Calculated properties

Within r2SCAN molecular dynamics, one impact of a neutral 25 eV He atom on bare W(100) surface (incident along the normal, on a line that passes 0.19 Å from W 1.5 Å below the top and 0.21 Å from W 4.7 Å below the top, slab at 0 K, depths below the host's highest atom, negative above it) (remark: one trajectory, not a mean) is found to have a slab kinetic energy at 66 fs of 0.37 eV.
One impact of a neutral 48 eV Ar atom on graphite(0001) surface (incident along the normal, aimed at a point 0.1 Å from the highest C atom, on a line that passes 0.10 Å from C at the top and 1.36 Å from C at the top, slab at 0 K, depths below the host's highest atom, negative above it) was studied in r2SCAN molecular dynamics (remark: one trajectory, not a mean), where its slab kinetic energy at 0.9 fs equals 0.00 eV, its slab kinetic energy at 5.1 fs equals 0.00 eV, its slab kinetic energy at 9.4 fs equals 0.03 eV, its slab kinetic energy at 14 fs equals 0.85 eV, its slab kinetic energy at 18.3 fs equals 7.72 eV and its slab kinetic energy at 20.5 fs equals 16.17 eV.